{"compound": "triclinic C6H9O9P3", "space_group": "P-1, #2", "method": "r²SCAN+rVV10", "electron density-of-states effective mass [m_e]": 4.2, "Nc at 300 K [per cm³]": 2.2e+20, "splitting between the lowest and second-lowest conduction bands [eV]": 0.01, "hole mass [m_e]": 7.2, "density of states effective mass of holes [m_e]": 11, "valence-band effective DOS at 300 K [per cm³]": 9.7e+20}
{"compound": "trigonal Au2Ba3P4Zn2", "space_group": "P-3m1, #164", "method": "r2SCAN", "formation enthalpy [eV/atom]": -0.91}
{"compound": "triclinic CoFr2Li2O4", "space_group": "P-1, #2", "method": "r²SCAN+U", "splitting between the top valence band and the next same-spin band [eV]": 0.04}
{"compound": "InSbSe3", "space_group": "Pnma", "method": "r²SCAN+rVV10 shifted to the HSE06 gap", "computed offset of the absorption onset above the band gap [eV]": 0.16, "lowest photon energy with direct absorption coefficient α_dir ≥ 10 μm⁻¹ [eV]": 2.25, "α at 589 nm (direct transitions only) [per μm]": 6.3, "limiting efficiency of a 0.5-micrometre-thick solar cell based on the direct absorption spectrum [%]": 24.0}